LaFeO3 (R-3c), Cd substituting for La, 25% Cd
functional: r²SCAN
DOS near EF (about ±0.4 eV): 0.289 states/eV per atom
spin polarisation near the Fermi level: -27.07 %
net spin magnetic moment per cell: 16.62 μB
largest local magnetic moment (spin contribution): 3.653 μB

cubic TaNbMn4 (F-43m, no. 216)
functional: GGA-PBEsol
DOS near EF (about ±0.4 eV): 1.437 states/eV per atom
spin polarisation near the Fermi level: 2.93 %
largest local magnetic moment (spin contribution): 0.427 μB

Sr4HfTiNb2O12 (I4/mmm)
functional: GGA-PBEsol
DOS near EF (about ±0.4 eV): 0.204 states/eV per atom

PtRh2Co3 (P1)
functional: GGA-PBEsol
DOS near EF (about ±0.4 eV): 1.211 states/eV per atom
spin polarisation near the Fermi level: -15.16 %
largest local magnetic moment (spin contribution): 1.930 μB